First-principles data

Task: estimate the HSE06 result for Au3V (Pm-3m, #221) (with the lattice vectors of VRh3).
Answer: density of states within about 0.2 eV of the Fermi level 0.341 states/eV per atom, spin polarisation near the Fermi level 50.31 %, shear modulus (Hill average) 121.4 GPa, Young's modulus (Hill average) 335.9 GPa, elastic constant C11 571.4 GPa and elastic constant C12 437.9 GPa

Task: estimate the r²SCAN result for Bi2Ca5O2 (P4/mmm, #123) (ε_biax = +2.4% in the (001) plane).
Answer: calculated smallest direct gap 1.273 eV

Q: What does rev-vdW-DF2 give for Pb5S2I6 (C2/m, #12)?
A: The energy of formation is -0.84 eV per atom.

Q: What does r²SCAN give for Ga4CuIr3La2 (P-4m2, #115) (ε_biax = -2% in the (110) plane)?
A: The strain normal to the (110) plane is 3.986 %.

Task: estimate the SevenNet-0 (machine-learned potential) result for Cd2Au2ScY (P4/mmm, #123) (ε_biax = -3% in the (110) plane).
Answer: volume 21.0 Å³ per atom

Task: estimate the r²SCAN result for Hg2YbP2 (P-3m1, #164).
Answer: energy of formation -0.43 eV per atom

Task: estimate the HSE06 result for Ba3ZnO4 (R-3c).
Answer: energy of formation -2.36 eV per atom

Q: What does vdW-DF3-opt2 give for Al6Si5 (R-3c, #167) (under 10 GPa pressure)?
A: The hole mass (harmonic mean over directions) is 0.355 m_e.

Task: estimate the r²SCAN result for W7Rh6 (R-3m) (on the lattice of Hf7Rh6).
Answer: mean distance to the nearest neighbour 2.681 Å and mean distance from the W site to its first shell of neighbours 3.039 Å

Task: estimate the PBEsol result for Mg5Hg2S4Se3 (R3m, #160) (ε_biax = +1.5% in the (11-20) plane).
Answer: volume 25.2 Å³ per atom

Q: What does WC give for VCaRbI2Cl4 (C2, #5) (AFM, alternating (110) planes) (remark: doubtful: the gap is so narrow that the bands may be crossed or inverted)?
A: The calculated band gap is 0.14 eV.

Q: What does PET-OMAD-S (machine-learned potential) give for MoSc2O6 (I-42m, #121) (with the lattice vectors of Lu2MoO6)?
A: The elastic constant C11 is 113.1 GPa, the elastic constant C12 is 82.71 GPa, the elastic constant C13 is 41.93 GPa, the elastic constant C33 is 170.9 GPa and the elastic constant C44 is -20.70 GPa.

Q: What does r²SCAN+SOC give for PtNi3Rh4Ge4 (P-43m, #215) (under 6 GPa pressure)?
A: The density of states within about 0.4 eV of the Fermi level is 0.423 states/eV per atom.

Q: What does HSE06 give for NaAlS2 (I-42d)?
A: The calculated smallest direct gap is 4.809 eV.

Q: What does rVV10 give for C6H8FNS2 (P4_1, #76)?
A: The bulk modulus is 15 GPa.

Q: What does HISS give for Au2PSe (R-3m, #166)?
A: The volume is 18.4 Å³ per atom.